Formula & Symmetry & System & Method & Remark & Result \\
\hline
Cs2LiY(BH4)6 & Fm-3 & - & DFT-HSE06 & - & electronic permittivity 2.78; refractive index 1.67; birefringence 0.000; reflectance below the gap 0.062; electronic polarisability 30.3 Å³ per formula unit \\
Zn$_2$AuBaGe & I4mm & - & PBEsol with spin–orbit coupling & - & plasma energy 4.9 eV; root mean square Fermi speed 0.73 ×10⁶ m/s; states of both spins at Fermi level 0.37 per eV per atom; electron phonon coupling lambda 0.43; transport electron phonon coupling 0.42; phonon energy below which half of the transport coupling lies 9.9 meV \\
K$_4$I$_2$O$_9$ (potassium dimesoperiodate) & P6$_3$/mmc & - & DFT-HSE06 & - & electronic permittivity 2.53; refractive index 1.59; birefringence 0.059; reflectance below the gap 0.052; electronic polarisability 20.7 Å³ per formula unit \\
FeCa$_4$O$_5$ & C2/m & evaluated at temperature T = 300 K & r2SCAN+U & - & cubic forces at classical thermal displacements percent of harmonic 15; four phonon percent of heat carrying phonons scattering 18; tunnelling percent of conductivity 9 \\
TaPbF$_7$ & P2$_1$/m & - & DFT-r2SCAN & - & highest polar longitudinal frequency 661 cm-1 \\
SnGeSi$_2$ & I-42d & mobile electrons & r2SCAN with spin–orbit coupling & The undoped crystal's own electrons and holes change the coefficient by 10 μV/K or more up to 10¹⁹ per cm³ at 900 K, and the second set's often at heavier doping and lower temperature too. Those values hang on the gap, and on giving electrons and holes the same relaxation time. r2SCAN usually makes a gap too narrow. HSE06 gives these bands a gap of 0.97 eV & Seebeck coefficient at 900 K (doping 1e+18 per cm³) -278 μV/K; Seebeck coefficient at 900 K (doping 1e+19 per cm³) -460 μV/K; Seebeck coefficient at 900 K (doping 1e+20 per cm³) -286 μV/K; Seebeck coefficient at 900 K (doping 1e+21 per cm³) -135 μV/K \\
C$_{12}$H$_{24}$MgO$_2$ & P-1 & mobile electrons & HSE06 with spin–orbit coupling & - & Seebeck coefficient at 600 K (doping 1e+18 per cm³) -726 μV/K; Seebeck coefficient at 600 K (doping 1e+19 per cm³) -528 μV/K; Seebeck coefficient at 600 K (doping 1e+20 per cm³) -330 μV/K; Seebeck coefficient at 600 K (doping 1e+21 per cm³) -133 μV/K \\
IrLu$_6$O$_{12}$ & R-3 & - & DFT-HSE06 & - & electronic permittivity 4.86; refractive index 2.21; birefringence 0.062; reflectance below the gap 0.141; electronic polarisability 32.5 Å³ per formula unit \\